ZnTi4SiN2 (space group P-6m2) by r2SCAN => Vzz(N) 0.10 ×10²¹ V/m², electric field gradient asymmetry η at the nitrogen nucleus 0.00, N NQCC (absolute value) 0.047 MHz, highest pure quadrupole resonance frequency of nitrogen 0.035 MHz
AlPd4MgSc2 (space group P4/mmm) by r2SCAN => Vzz(Mg) 0.07 ×10²¹ V/m², electric field gradient asymmetry η at the magnesium nucleus 0.00, Mg NQCC (absolute value) 0.338 MHz, highest pure quadrupole resonance frequency of magnesium 0.101 MHz, Vzz(Pd) 2.21 ×10²¹ V/m², electric field gradient asymmetry η at the palladium nucleus 0.74
Nb2Mo (space group I4/mmm) by r2SCAN => Vzz(Nb) 0.01 ×10²¹ V/m², Vzz(Mo) 0.05 ×10²¹ V/m², electric field gradient asymmetry η at the molybdenum nucleus 0.00, Mo NQCC (absolute value) 0.024 MHz, highest pure quadrupole resonance frequency of molybdenum 0.007 MHz
Al8Zr3Y (space group P3m1) by r2SCAN => Vzz(Y) -2.60 ×10²¹ V/m², electric field gradient asymmetry η at the yttrium nucleus 0.00
KSrLaBr6 (space group P-31c) by r²SCAN+rVV10 => Vzz(K) 0.44 ×10²¹ V/m², electric field gradient asymmetry η at the potassium nucleus 0.00, K NQCC (absolute value) 0.642 MHz, highest pure quadrupole resonance frequency of potassium 0.321 MHz, Vzz(Sr) 1.27 ×10²¹ V/m², electric field gradient asymmetry η at the strontium nucleus 0.00
CrRh4Ir (space group Cmmm) by r2SCAN => Vzz(Cr) 0.41 ×10²¹ V/m², electric field gradient asymmetry η at the chromium nucleus 0.26, Cr NQCC (absolute value) 1.48 MHz, highest pure quadrupole resonance frequency of chromium 0.747 MHz
Ca2Mg(AsO4)2·2H2O (space group P21/c) by r2SCAN => Vzz(Ca) 2.29 ×10²¹ V/m², electric field gradient asymmetry η at the calcium nucleus 0.56, Ca NQCC (absolute value) 2.26 MHz, highest pure quadrupole resonance frequency of calcium 0.469 MHz, Vzz(Mg) 1.31 ×10²¹ V/m², electric field gradient asymmetry η at the magnesium nucleus 0.17
BaPdZnSi2 (space group I-4m2) by r2SCAN => Vzz(Ba) 2.20 ×10²¹ V/m², electric field gradient asymmetry η at the barium nucleus 0.00, Ba NQCC (absolute value) 12.6 MHz, highest pure quadrupole resonance frequency of barium 6.29 MHz, Vzz(Pd) 0.39 ×10²¹ V/m², electric field gradient asymmetry η at the palladium nucleus 0.00
Cs2HgPtCl6 (space group I4/mmm) by r²SCAN+rVV10 => Vzz(Cs) -0.44 ×10²¹ V/m², electric field gradient asymmetry η at the cesium nucleus 0.00, Cs NQCC (absolute value) 0.036 MHz, highest pure quadrupole resonance frequency of cesium 0.008 MHz
Ba2N2S (space group C2/c) by r²SCAN+rVV10 => Vzz(Ba) -9.17 ×10²¹ V/m², electric field gradient asymmetry η at the barium nucleus 0.43, Ba NQCC (absolute value) 52.4 MHz, highest pure quadrupole resonance frequency of barium 27.0 MHz, Vzz(N) -1.53 ×10²¹ V/m², electric field gradient asymmetry η at the nitrogen nucleus 0.29
Pt3RuLa6 (space group P21/c) by r2SCAN => Vzz(Ru) 3.84 ×10²¹ V/m², electric field gradient asymmetry η at the ruthenium nucleus 0.56, Ru NQCC (absolute value) 42.7 MHz, highest pure quadrupole resonance frequency of ruthenium 12.1 MHz
Fe12NdB6 (space group R-3m) by r2SCAN => Vzz(B) 0.89 ×10²¹ V/m², electric field gradient asymmetry η at the boron nucleus 0.49, B NQCC (absolute value) 0.878 MHz, highest pure quadrupole resonance frequency of boron 0.456 MHz
Al3FeLa3Ge2 (space group P-62m) by r2SCAN => Vzz(La) 6.12 ×10²¹ V/m², electric field gradient asymmetry η at the lanthanum nucleus 0.62, La NQCC (absolute value) 30.5 MHz, highest pure quadrupole resonance frequency of lanthanum 6.27 MHz, Vzz(Fe) -5.56 ×10²¹ V/m², electric field gradient asymmetry η at the iron nucleus 0.00
CsTl2NpI8 (space group P-1) by r²SCAN+U => Vzz(Cs) -1.78 ×10²¹ V/m², electric field gradient asymmetry η at the cesium nucleus 0.83, Cs NQCC (absolute value) 0.147 MHz, highest pure quadrupole resonance frequency of cesium 0.029 MHz, Vzz(Tl) -7.21 ×10²¹ V/m², electric field gradient asymmetry η at the thallium nucleus 0.42
CoTaZr (space group Fddd) by r2SCAN => Vzz(Zr) -12.4 ×10²¹ V/m², electric field gradient asymmetry η at the zirconium nucleus 0.73, Zr NQCC (absolute value) 52.8 MHz, highest pure quadrupole resonance frequency of zirconium 14.6 MHz, Vzz(Ta) 10.1 ×10²¹ V/m², electric field gradient asymmetry η at the tantalum nucleus 0.79
Fe2PbCsCl8 (space group P-1) by r²SCAN+U+rVV10 => Vzz(Fe) 8.22 ×10²¹ V/m², electric field gradient asymmetry η at the iron nucleus 0.35